[DFT-r2SCAN] Al8Ru (I4/mmm): volume-normalized absorption cross section of a small nanosphere in water (400–700 nm) = 9.6 μm²/μm³, volume-normalized absorption cross section of a small nanosphere in water (700–1350 nm) = 2.6 μm²/μm³